Simulation summary

| compound | symmetry | case | method | remark | result |
|---|---|---|---|---|---|
| titanium tungsten molybdenum silicide TiWMo2Si8 | P4/mmm, No. 123 | neutral V_Ti defect, 48-atom cell | optB88-vdW | - | density of states within about 0.4 eV of the Fermi energy 0.243 states/eV per atom |
| L21 NbRu2Al | - | Pb_Nb defect, 1 in 8 | HSE06 | - | density of states within about 0.4 eV of the Fermi energy 0.216 states/eV per atom |
| La-Y-Ga compound La4YGa5 | P4/mmm, No. 123 | (1 1 0) facet, 7.8 Å film | AM05 | doubtful: it includes the strain energy of another functional's geometry | γ_surf 1.08 J/m² |
| IrSn | P-3m1 | Ti substituting for Sn, 1 in 18 | r2SCAN | - | density of states within about 0.4 eV of the Fermi energy 0.410 states/eV per atom |
| hafnium molybdenum sulfide HfMo2S6 | P-31m, No. 162 | - | r2SCAN+D3(BJ) | - | cell volume per atom 18.8 A^3/atom |
| yttrium ruthenium phosphide YRuP | P-62m, No. 189 | - | HSE06 | - | density of states within about 0.4 eV of the Fermi energy 0.218 states/eV per atom |
| In4Ga4SSe7 | P1, No. 1 | neutral S_Se defect (site 1 of 7), 32-atom cell | HSE06+D3(BJ) | - | calculated maximum gap around the Fermi energy 1.378 eV; calculated gap between the highest occupied and lowest unoccupied levels 1.378 eV |
| gadolinium ruthenium boride GdRu2B2 | Fddd, No. 70 | (0 0 1) facet, 4.9 Å film | PBEsol+U+SOC | - | magnetic moment 1.40 μ_B/atom |